Calculated properties

1. Ba5Y8Co4O21 (I4/m): r²SCAN+U formation energy -3.14 eV/atom
2. C20H14ClN (P-1): r²SCAN+rVV10 calculated least direct gap 3.16 eV
3. titanium diarsenide (C2/m): r2SCAN meta-GGA interband ε2 (3 eV) 20, interband ε2 (5 eV) 12
4. Cr5Rh6Ge (Immm): r2SCAN meta-GGA nearest neighbours (Rh–Ge) 2.52 Å, nearest neighbours (Cr–Rh) 2.55 Å, nearest neighbours (Cr–Cr) 2.68 Å
5. YZn10Al2 (Fmmm): r2SCAN meta-GGA volume 15.5 Å³/atom
6. Sc2RuIrGa4 (Amm2): r2SCAN meta-GGA reflectance (450 nm) 47 %, reflectance (550 nm) 51 %, reflectance (633 nm) 55 %, reflectance (650 nm) 56 %
7. ScCu8Zn4 (I4/mmm): r2SCAN meta-GGA mean Bader basin volume (Sc) 11.7 Å³, mean Bader basin volume (Cu) 13.6 Å³, mean Bader basin volume (Zn) 12.5 Å³
8. YIrSi (Pnma): r2SCAN meta-GGA states at Fermi level with spin-orbit coupling 0.33 per eV per atom, cohesive energy with spin-orbit coupling 6.18 eV/atom
9. Sc8P4Se3 (C2/m): r2SCAN meta-GGA absorption of a small sphere in water (400 to 700 nm) 15 μm²/μm³, absorption of a small sphere in water (700 to 1350 nm) 13 μm²/μm³
10. Pb2AcUS6 (R3): r²SCAN+rVV10 shifted to the HSE06 gap calculated onset above band gap 0.05 eV, onset of direct absorption at 10 per μm 2.59 eV, direct absorption at 589 nm 0.00 per μm, efficiency of an ideal solar cell 0.5 μm thick by direct absorption 15.1 %
11. KAg3Cd(CN)6 (P312): r2SCAN meta-GGA mean Bader basin volume (K) 20.8 Å³, mean Bader basin volume (Ag) 24.6 Å³, mean Bader basin volume (Cd) 14.8 Å³, mean Bader basin volume (C) 13.6 Å³, mean Bader basin volume (N) 21.2 Å³
12. MgCr6P4 (P-6m2): r2SCAN meta-GGA largest spin moment within a sphere 2.79 μB
13. Dy4FeGa12 (Im-3m): r2SCAN meta-GGA mean Bader charge (Dy) 1.42 e, mean Bader charge (Fe) -0.09 e, mean Bader charge (Ga) -0.46 e
14. Fe2GaCl8 (Cm): r²SCAN+U+rVV10 formation energy -1.07 eV/atom
15. Cu2Th3S7 (P63): r2SCAN meta-GGA mean Bader basin volume (Cu) 12.6 Å³, mean Bader basin volume (Th) 20.2 Å³, mean Bader basin volume (S) 23.7 Å³
16. ZrGaSn (Cmcm): r2SCAN meta-GGA elastic constant (C44) 67.0 GPa, elastic constant (C55) 102 GPa, elastic constant (C66) 68.3 GPa